compound & case & functional & remark & ¹¹⁵In nuclear quadrupole coupling constant (C_Q) [MHz] & asymmetry parameter of the nuclear quadrupole interaction \\
\hline
non-crystalline In-Zn oxide of metal composition In:Zn = 5:1 & In atom (bonded to 5 O at 2.01 to 2.26 Å), defect-free, melt-quenched sample 5 & r2SCAN & such values missed their lab check, which had only other elements; a learned potential made the glass; the sign means little, as η is near 1 & 246 & 0.92 \\
amorphous In-Ga-Zn oxide (In:Ga:Zn = 2:3:1) & In atom (bonded to 6 O at 2.08 to 2.54 Å), defect-free, quenched sample 7 & r2SCAN & such values missed their lab check, which had only other elements; a learned potential made the glass & 290 & 0.49 \\